Crystal  Symmetry  Method  Result
Y$_2$Rh$_5$GaB$_2$  P4/mbm  DFT (r2SCAN)  absorption of a small sphere in water (400 to 700 nm) 14 μm²/μm³; absorption of a small sphere in water (700 to 1350 nm) 5.8 μm²/μm³
ScPt$_2$  Pnma  DFT (r2SCAN)  field gradient Vzz (Sc) 1.63 ×10²¹ V/m²; field gradient's asymmetry (Sc) 0.91; quadrupole coupling size (Sc) 8.70 MHz; highest NQR line (Sc) 1.70 MHz